Computed values

Crystal & Symmetry & Case & Method & Remark & Result \\
\hline
Sn$_{2}$GeC$_{5}$ & Imm2 & - & r²SCAN+SOC & - & N(E) within ~0.4 eV of E$_{F}$ 0.249 states/eV per atom \\
Ga$_{2}$Co$_{5}$Fe & I4/mmm & under uniaxial strain of +1% in the [100] direction & SevenNet-0 (machine-learned potential) & - & V/N 12 Å³ per atom \\
SrAsF & Cmcm & - & SevenNet-l3i5 (machine-learned potential) & doubtful: it relaxed to a cell whose proportions differ from the given one's by over 8% & V/N 21 Å³ per atom \\
GaCdCuIr & I$\bar{4}$m2 & with the lattice vectors of IrCuZnGa & GGA-PBEsol & - & N(E) within ~0.2 eV of E$_{F}$ 0.312 states/eV per atom; mean Fermi velocity ⟨v$_{F}$⟩ 7.318 10⁵ m/s \\
CdGeCl$_{6}$ & R$\bar{3}$ & with the lattice vectors of CdSnCl$_{6}$ & GGA-PBEsol & - & elastic tensor component C$_{33}$ 47.94 GPa; elastic tensor component C$_{44}$ 13.75 GPa; ν$_{H}$ 0.208; longitudinal acoustic velocity (polycrystalline average) 3.143 km/s; v$_{t}$ (polycrystal) 1.908 km/s; Debye temperature Θ$_{D}$ from the average sound velocity 216.7 K \\
CoTlCl$_{3}$ & P6$_{3}$/mmc & FM configuration & r2SCAN meta-GGA & - & magnetic moment per atom 0.6 μB per atom \\
Al$_{2}$FeHf$_{4}$O & P$\bar{3}$m1 & - & TASK & - & magnetic moment per atom 0.1 μB per atom \\
AuCoTi$_{4}$ & P4/mmm & - & PBEsol+SOC & - & theoretical band-gap energy 0.0 eV \\
ZnMgRu$_{2}$Cr & Pmmn & (100)-plane biaxial strain: +2.25% & MS-B86bl & - & N(E) within ~0.4 eV of E$_{F}$ 0.689 states/eV per atom \\
2H-MoS$_{2}$ & - & under 2 GPa & HSE06 hybrid DFT & doubtful: it includes the strain energy of another functional's geometry & enthalpy referenced to the octahedrally coordinated 1T polymorph -357.2 meV atom⁻¹ \\
ZnNi$_{3}$La$_{2}$Sb$_{4}$ & P$\bar{4}$m2 & under uniaxial strain of +0.5% in the [110] direction & AM05 & - & theoretical band-gap energy 0.0 eV \\
Pd3Sb2 & Ibam & - & PBEsol+DMFT & - & largest screened d-shell local moment in the paramagnetic phase 0.016 μ_B; largest unscreened (instantaneous) d-shell local moment 0.721 μ_B; quasi-particle mass in units of the bare band mass 1.020 \\